Computed values

We ran r2SCAN meta-GGA on a Ga atom (bonded to 4 O at 1.82 to 1.88 Å) in low-density amorphous InGaZnO4 (5.53 g/cm³) (quenched, defect-free, sample ID 6) (remark: such values missed their lab check; a learned potential made the glass) and found that its quadrupole coupling C_Q of ⁷¹Ga is -15.4 MHz and its field-gradient asymmetry η is 0.57.